Computed values

We ran PBE on Nb5C6 [P6_3/mcm] (in the Nb5N6 lattice) and found that its mean density of states in a window of roughly ±0.4 eV centred on EF is 0.383 states/eV per atom.
When Mo3NbSe8 [Pmm2] is calculated with LAK (remark: doubtful), the mean density of states in a window of roughly ±0.4 eV centred on EF is 0.246 states/eV per atom.
When Ni2GeSi [P21/m] (-1% biaxial strain in the (001) plane) is calculated with PBEsol, the mean density of states in a window of roughly ±0.4 eV centred on EF is 0.293 states/eV per atom, the energy difference ΔE with respect to the unstrained lattice is 2.566 meV atom⁻¹ and the average in-plane normal stress (+ tensile, − compressive) is -2.951 GPa.
When Co7Nb4Ge6 [Im-3m] (in the Zr4Co7Ge6 lattice) is calculated with PBE, the mean density of states in a window of roughly ±0.4 eV centred on EF is 0.881 states/eV per atom, the spin polarization ratio near the Fermi energy is 11.46 % and the largest local spin magnetic moment μ_spin is 0.639 μB.
We ran PBE+D3 on Ca3LaGe8 [P-4m2] (+1% biaxial strain in the (100) plane) and found that its mean density of states in a window of roughly ±0.4 eV centred on EF is 0.332 states/eV per atom.
We ran PBE+D3(BJ) on Mo2WTaSe8 [Pmm2] ((010) plane strained biaxially by +2.25%, remaining dimensions unchanged) and found that its mean density of states in a window of roughly ±0.4 eV centred on EF is 0.249 states/eV per atom, its energy difference ΔE with respect to the unstrained lattice is 13.23 meV atom⁻¹ and its average in-plane normal stress (+ tensile, − compressive) is 4.602 GPa.
When Ni5Co4Fe3 [P2/m] (applied [001]–[010] shear of +1.5%) is calculated with PBEsol, the mean density of states in a window of roughly ±0.4 eV centred on EF is 0.906 states/eV per atom, the spin polarization ratio near the Fermi energy is -41.82 %, the largest local spin magnetic moment μ_spin is 2.651 μB, the energy difference ΔE with respect to the unstrained lattice is 1.302 meV atom⁻¹ and the τ is 2.639 GPa.
We ran PBE on IrFe [R-3m] ((0001) plane strained biaxially by +3%, remaining dimensions unchanged) (remark: doubtful: the average over energy may be far from the value at the Fermi level itself, and can even change the other way) and found that its mean density of states in a window of roughly ±0.4 eV centred on EF is 0.920 states/eV per atom.
We ran PBE on AlW3C2 [P6_3/mmc] (under biaxial strain of +1.5% in the (0001) plane) and found that its mean density of states in a window of roughly ±0.4 eV centred on EF is 0.601 states/eV per atom.
When NbMo3S4Se4 [P3m1] is calculated with optB88-vdW (remark: doubtful), the mean density of states in a window of roughly ±0.4 eV centred on EF is 0.208 states/eV per atom.
We ran r2SCAN on ZrTi9Ge6 [Amm2] and found that its mean density of states in a window of roughly ±0.4 eV centred on EF is 0.665 states/eV per atom.
When Nb2TaC3 [C2/m] (C2/m atomic arrangement) is calculated with PW91, the mean density of states in a window of roughly ±0.4 eV centred on EF is 0.357 states/eV per atom.
We ran LDA on SnSi2 [P3m1] and found that its mean density of states in a window of roughly ±0.4 eV centred on EF is 0.081 states/eV per atom.
When W3Ti3C5 [Cm] (under biaxial strain of +1.6% in the (001) plane) is calculated with WC, the mean density of states in a window of roughly ±0.4 eV centred on EF is 0.367 states/eV per atom.
When TaCr5N6 [P-6m2] is calculated with PBE, the mean density of states in a window of roughly ±0.4 eV centred on EF is 0.678 states/eV per atom.
When ordered Sn0.125Ge0.625Si0.25 [P3m1] (P3m1 configuration, 20% heteroatomic pairs) is calculated with r2SCAN, the mean density of states in a window of roughly ±0.4 eV centred on EF is 0.070 states/eV per atom.
We ran PBEsol on VW3S5Se3 [P3m1] (under biaxial strain of +1% in the (0001) plane) and found that its mean density of states in a window of roughly ±0.4 eV centred on EF is 0.180 states/eV per atom, its spin polarization ratio near the Fermi energy is -14.18 % and its largest local spin magnetic moment μ_spin is 0.886 μB.
When Ti2WHfO8 [Cmm2] is calculated with PBEsol+U, the mean density of states in a window of roughly ±0.4 eV centred on EF is 0.248 states/eV per atom, the spin polarization ratio near the Fermi energy is 39.14 % and the largest local spin magnetic moment μ_spin is 0.691 μB.
When NiCo6W3Nb3 [Cm] is calculated with PBEsol, the mean density of states in a window of roughly ±0.4 eV centred on EF is 1.127 states/eV per atom.
When TiCrCN [Cm] (under biaxial strain of +1.5% in the (001) plane) is calculated with r2SCAN+rVV10, the mean density of states in a window of roughly ±0.4 eV centred on EF is 0.146 states/eV per atom and the largest local spin magnetic moment μ_spin is 2.343 μB.
We ran PBE+D3(BJ) on PtSeTe [P3m1] (P3m1 configuration, 75% heteroatomic pairs) and found that its mean density of states in a window of roughly ±0.4 eV centred on EF is 0.346 states/eV per atom and its energy relative to the P-3m1 ordering with 50% unlike pairs is -5.498 meV atom⁻¹.
We ran PBEsol+U on TiMo2HfO8 [P2/m] (uniaxial strain ∥ [001]: +1.5%) and found that its mean density of states in a window of roughly ±0.4 eV centred on EF is 0.114 states/eV per atom, its spin polarization ratio near the Fermi energy is 99.69 % and its largest local spin magnetic moment μ_spin is 1.772 μB.
When ZnLiC12 [P6/mmm] (in the LiMgC12 lattice) is calculated with PBEsol, the mean density of states in a window of roughly ±0.4 eV centred on EF is 0.178 states/eV per atom.
We ran r2SCAN on RuHfN [Pm] and found that its mean density of states in a window of roughly ±0.4 eV centred on EF is 0.525 states/eV per atom.